monoclinic Cs3K3H4F2 (space group C2, #5) was studied in PET-MAD-S 1.6 (machine-learned potential) (remark: doubtful: the cell and its end members may not have kept one structure), where its ΔH_mix relative to K3H2F (Immm) and Cs3H2F (Immm) equals 22.51 meV/atom.